Calculated properties

B3LYP run on Ba8Sr7Bi8MgIn8O48 in P1 finished: ρ_calc = 7.03 g/cc, energy above the lowest-energy combination of other phases = 28 meV per atom
r²SCAN run on Zn3Te2Se in Cc finished: ρ_calc = 5.53 g/cc, energy above the lowest-energy combination of other phases = 14 meV per atom, cohesive energy = 2.56 eV atom⁻¹
the study of a defect in HSE06 (with r2SCAN's lattice and size correction) run on Ba3Ho2O6 in I4/mmm, La on Ba's site (remark: 4f levels left out) finished: donor level below the CBM (HSE06) = 0.32 eV, distance of the deepest charge transition level from the closer band edge, calculated with HSE06 = 0.32 eV
r²SCAN run on CuHg2BS4 in Pmn2_1 finished: B0 = 76 GPa
r²SCAN run on Sc2ZrCo (031) surface in Pnma, no spin finished: surface energy σ = 1.53 J/m^2
G₀W₀@r2SCAN (with r2SCAN's spin-orbit coupling added) run on Mg3Nb6O11 in P-3m1 finished: calculated G0W0+SOC direct band gap = 1.65 eV, calculated offset of the smallest direct gap above the band gap in G0W0 with SOC = 0.48 eV
r²SCAN run on MgV64Si31C32 in P-6m2 finished: magnetic moment = 0.00 Bohr magnetons per atom
HSE06 without dispersion (on r2SCAN+rVV10's structures) run on In2SiS3 in P-1, scheme: MBD-FI, parts: layers finished: exfoliation energy (HSE06, no vdW correction) = 2.8 meV Å⁻²